Simulation summary

## BaTiS4 (space group C2/c), Nb substituting for Ti, 1 in 8
DFT (r2SCAN) results
energy of substitution: 1.39 eV

## Zr₅Sn₃S (space group P6₃/mcm, #193), V_S⁰ center, 36 atoms per supercell
DFT (PBEsol) results
remark: doubtful: the average over energy may be far from the value at the Fermi level itself, and can even change the other way
density of states N(E) averaged over approximately E_F ± 0.4 eV: 0.520 states/eV per atom

## ZrTa₇Al₄C₄ (space group Cm, #8)
SevenNet-0 (machine-learned potential) results
mean atomic volume: 14.9 Å³/atom

## Ag₄Al₃GaS₈ (space group C2, #5)
PET-OMAD-S (machine-learned potential) results
enthalpy of formation: -0.70 eV atom⁻¹

## (112̄0)-oriented In₃Te₂ surface (space group R3̄m, #166), slab thickness = 6.5 Å
vdW-DF3-opt1 results
density of states N(E) averaged over approximately E_F ± 0.2 eV: 0.326 states/eV per atom

## Mo2Se3Te (space group P2/m), sheet, 2 layers
HSE06+D3 results
conduction band minimum below the vacuum level: 3.50 eV

## (110)-oriented Cs₂NaCrF₆ surface (space group Fm3̄m, #225), slab thickness = 9.2 Å
hybrid DFT (HSE06) results
average nearest-neighbour interatomic distance: 2.157 angstrom
geometric slab thickness excluding atomic radii: 8.682 angstrom
shortest interatomic distance: 1.863 angstrom

## orthorhombic magnesium silicon nitride, Zn_Si center, 1 of 8 replaced
DFT (PBEsol) results
total spin moment per cell: 2 μB
max. atomic spin moment m_s: 0.313 μB

## PdNi₂Ge₂ (space group P1, #1), In_Pd center (12-fold site), 1 of 6 replaced
hybrid DFT (HSE06) results
energy of substitution: 1.77 eV

## ScSi2TaO8 (space group I-4), Al substituting for Sc, 1 in 4
r2SCAN+D3(BJ)-ATM results
computed largest energy gap near the Fermi level: 4.110 eV
computed energy of the lowest unoccupied state relative to the highest occupied state: 4.110 eV

## CaLa₂CBi (space group P4/mmm, #123), V_C⁰ center, 30 atoms per supercell
hybrid DFT (HSE06) results
density of states N(E) averaged over approximately E_F ± 0.4 eV: 0.521 states/eV per atom

## Hf₃ZrC₂N₂ (space group R3m, #160), Si_C center (next to 3 Hf and 3 Zr), 1 of 8 replaced
r2SCAN+D3(BJ) results
energy of substitution: 4.18 eV